First-principles data

When W incorporated on the Ge sublattice in argutite (GeO2) is calculated with HSE06, the emission width at 300 K (electron capture at charge +2) is 0.67 eV. We ran HSE06 on Zr on Mg's site in MgZnSe2 (P-4m2) (an ordered alloy) and found that its emission width at 300 K (hole capture at charge +1) is 0.35 eV. When Cr in an interstitial position in B-Nb2O5 is calculated with HSE06 (remark: a lower state may be missing; this method missed its lab check on levels), the emission width at 300 K (electron capture at charge +4) is 0.76 eV. We ran HSE06 on Pt incorporated on the Ga sublattice in zincblende GaP and found that its emission width at 300 K (electron capture at charge 0) is 0.22 eV. We ran HSE06 on Si incorporated on the P sublattice in Al3 In1 P4 (P-43m) (chemically ordered alloy) (remark: not checked against measurements) and found that its emission width at 300 K (electron capture at charge 0) is 0.33 eV. We ran HSE06 on Mo in an interstitial position in C1 N4 Si2 (Aea2) (remark: a lower state may be missing; this method missed its lab check on levels) and found that its emission width at 300 K (electron capture at charge +1) is 0.69 eV. We ran HSE06 on interstitial Ni in rutile MgF2 (P42/mnm) (remark: a lower state may be missing; this method missed its lab check on levels) and found that its emission width at 300 K (hole capture at charge +1) is 0.92 eV. We ran HSE06 on interstitial Pt in Zn4SeS3 (P-43m) (an ordered alloy) (remark: a lower state may be missing; a charge may not be stable; this method missed its lab check on levels) and found that its emission width at 300 K (electron capture at charge +1) is 0.33 eV. When Pt in an interstitial position in As1 In4 P3 (P-43m) (chemically ordered alloy) is calculated with HSE06 (remark: a lower state may be missing; this method missed its lab check on levels), the emission width at 300 K (electron capture at charge +1) is 0.27 eV. We ran DD-RSH-CAM on Pt on Zn's site in ZnTe (F-43m) and found that its emission width at 300 K (electron capture at charge 0) is 0.25 eV. We ran DD-RSH-CAM on Ag incorporated on the In sublattice in Al1 In1 P2 (P-4m2) and found that its emission width at 300 K (electron capture at charge -1) is 0.24 eV. We ran DD-RSH-CAM on Rh on Y's site in YAG (Y3Al5O12) (Ia-3d) and found that its emission width at 300 K (electron capture at charge 0) is 0.83 eV. We ran HSE06 on Mn in an interstitial position in Al7 Ga1 N8 (Cm) (chemically ordered alloy) (remark: a lower state may be missing; a charge may not be stable; this method missed its lab check on levels) and found that its emission width at 300 K (hole capture at charge -1) is 0.68 eV. We ran DD-RSH-CAM on Co in an interstitial position in monoclinic As2Se3 (remark: a lower state may be missing; a charge may not be stable; this method missed its lab check on levels) and found that its emission width at 300 K (hole capture at charge +1) is 0.24 eV. When Bi incorporated on the Si sublattice in zircon (ZrSiO4) is calculated with HSE06 (remark: this method missed its lab check on levels), the emission width at 300 K (electron capture at charge 0) is 0.73 eV. When Ag incorporated on the Zn sublattice in Mg1 Se8 Zn7 (F-43m) (ordered alloy, Wyckoff position 4b, coordinated by 4 Se at an average distance of 2.47 Å) is calculated with DD-RSH-CAM (remark: this method missed its lab check on levels), the emission width at 300 K (electron capture at charge 0) is 0.24 eV.